| compound | space group | case | method | remark | V/N [Å^3/atom] |
|---|---|---|---|---|---|
| Al5Ge3 | P1 | - | r²SCAN | doubtful: it relaxed to a cell whose proportions differ from the given one's by over 8% | 20.8 |
| CuPdMgGe | F-43m | - | GGA-PBEsol | - | 14.5 |
| Hg3ZnTe4 | R3m | - | Stillinger-Weber (force field) | - | 32.2 |
| GaIn3Se4 | Cmcm | - | HSE | - | 28.9 |
| In2Al3As3P2 | R3m | -0.5% biaxial strain in the (0001) plane | r²SCAN | - | 23.8 |
| Ti2TaMoNb2C6 | C2 | -1% biaxial strain in the (001) plane | r2SCAN+rVV10+SOC | - | 10.5 |
| Pb2RbCsBr6 | Pmn21 | - | r²SCAN | - | 37.2 |
| KAlSe2 | R-3m | - | r²SCAN | - | 23.8 |